First-principles data

compound, system, theory, remark, "EB, positive when bound, relative to interstitial H 5.8 Å deep in amorphous InGaZn4O7, EF = E_VBM of amorphous InGaZn4O7 [eV]", "energy to release H to an interstitial site 5.8 Å into amorphous InGaZn4O7, Fermi level at mid-gap of amorphous InGaZn4O7 [eV]"
N on O's site with added H near the interface of amorphous HfO2 on amorphous InGaZn4O7, 0.5 Å into the amorphous InGaZn4O7 from interface 1, HSE06, one site in one model; its depth differs with its charge; the passivant doesn't stay bonded at the defect; a nearby site is lower; a lower state of another sort isn't counted; includes a wider rearrangement of the stack; not checked against measurements, 2.61, 1.38